compound	system	method	remark	work function [eV]
Hf1 S1 Te1	freestanding sheet, on the lattice of ReSTe	revPBE	doubtful	3.8